First-principles data

r2SCAN shifted to the HSE06 gap predicts that Ag₂H₂F₅ in C2/m has a refractive index at long wavelengths of 2.97, an electronic permittivity of 8.81, a birefringence at long wavelengths of 2.476, a birefringence at 589 nm of 1.148, an onset of direct absorption at 1 per μm of 0.74 eV and a calculated onset above band gap of 0.17 eV.